Simulation summary

r2SCAN gives Sr2SnO2S2 (C2/m) (at 300 K) a frequency below which heat is carried in 100 nm grains (50%) of 67 cm-1 and a frequency below which heat is carried in 100 nm grains (90%) of 225 cm-1.
r2SCAN+U gives monoclinic Cu2CoF6 (Cc) (remark: without LO-TO splitting) a top optical phonon of 573 cm⁻¹.
r2SCAN+rVV10 predicts that rhombohedral Cs3Ac3ThSe8 (R-3m) (temp. 300 K) has a median free path (heat carriers) of 24 nm, a median speed (heat carriers) of 1.6 km/s and a median lifetime (heat carriers) of 14 ps.
r2SCAN predicts that lithium formate monohydrate (CH3LiO3) has a refractive indices for light polarised (along a) of 1.509, a refractive indices for light polarised (along b) of 1.378 and a refractive indices for light polarised (along c) of 1.537.
r2SCAN + SOC predicts that electron transport in monoclinic K2Cd(N3)4 (C2/m) has a highest power factor over relaxation time (300 K) of 8.5 ×10¹⁰ W/(m K² s), a highest power factor over relaxation time (600 K) of 12 ×10¹⁰ W/(m K² s) and a highest power factor over relaxation time (900 K) of 13 ×10¹⁰ W/(m K² s).
r2SCAN+rVV10 predicts that monoclinic NbS2Cl2 (C2/m) has a percent change of axes for 1 percent of volume (a) of 0.20, a percent change of axes for 1 percent of volume (b) of 0.07 and a percent change of axes for 1 percent of volume (c) of 0.71.
r2SCAN+U and HSE06 predicts that SrFe2O4 (P21/c) has a strongest infrared line of 584 cm-1, a strongest infrared line's intensity of 596 km/mol, a total infrared intensity of 4502 km/mol and a highest polar longitudinal frequency of 787 cm-1.
HSE06 + SOC gives orthorhombic BaPtS2 (Cmcm) a undoped Seebeck coefficient with scattering by density of states (600 K) of -639 μV/K and a undoped Seebeck coefficient with scattering by density of states (900 K) of -344 μV/K.